DFT results

* 6R-TaSe2 [R3m], started as R3m (form 2): rev-vdW-DF2 (remark: doubtful: it includes the strain energy of another functional's geometry) total energy per atom referenced to the 2H (trigonal prismatic) polymorph -1.27 meV atom⁻¹
* rhenium telluride ReTe₂ [Pa3̄]: DFT-LDA total energy per atom referenced to the 2H (trigonal prismatic) polymorph -3.46 meV atom⁻¹
* 3R-WS2 [R3m]: rev-vdW-DF2 total energy per atom referenced to the 2H (trigonal prismatic) polymorph 0.060 meV atom⁻¹
* tungsten telluride WTe₂ [Pa3̄]: r2SCAN meta-GGA (remark: doubtful: it includes the strain energy of another functional's geometry) total energy per atom referenced to the 2H (trigonal prismatic) polymorph 505.5 meV atom⁻¹
* tantalum sulfide TaS₂ [R3̄m]: LDA (VWN) (remark: doubtful: it includes the strain energy of another functional's geometry) total energy per atom referenced to the 2H (trigonal prismatic) polymorph 34.76 meV atom⁻¹
* 1T-phase Se₂W: DFT-LDA (remark: doubtful: it includes the strain energy of another functional's geometry) total energy per atom referenced to the 2H (trigonal prismatic) polymorph 257.6 meV atom⁻¹